{"compound": "BeCdPb2P4", "space_group": "I-4", "method": "DFT-PBEsol", "remark": "without LO-TO splitting", "top zone-centre optical mode [cm-1]": 550}
{"compound": "IrRhBaSi₂", "space_group": "I4̄m2, no. 119", "method": "SG4", "remark": "without LO-TO splitting", "top zone-centre optical mode [cm-1]": 375}
{"compound": "GeB₂ZrS₃O₃", "space_group": "P1, no. 1", "method": "DFT-HSE06", "remark": "without LO-TO splitting", "top zone-centre optical mode [cm-1]": 1333}
{"compound": "Zn₄SnS₅", "space_group": "Imm2, no. 44", "system": "constrained to the SnZn₄Se₅ lattice", "method": "MACE-MPA-0 (machine-learned potential)", "remark": "doubtful: the cells may differ in a second way, such as a distortion that only some of them made, so their differences needn't come from the stated change; without LO-TO splitting", "top zone-centre optical mode [cm-1]": 251}
{"compound": "Zn₇CdS₄Se₄", "space_group": "P3m1, no. 156", "method": "PET-OMat-S (machine-learned potential)", "remark": "without LO-TO splitting", "top zone-centre optical mode [cm-1]": 315}
{"compound": "HgCd3STe3", "space_group": "Amm2", "method": "DFT-r2SCAN", "remark": "without LO-TO splitting", "top zone-centre optical mode [cm-1]": 245}
{"compound": "MnVRb₂F₆", "space_group": "Fm3̄m, no. 225", "method": "DFT-PBEsol", "remark": "without LO-TO splitting", "top zone-centre optical mode [cm-1]": 463}
{"compound": "Pd₂PtAg", "space_group": "P4/mmm, no. 123", "method": "EAM (force field)", "remark": "without LO-TO splitting", "top zone-centre optical mode [cm-1]": 208}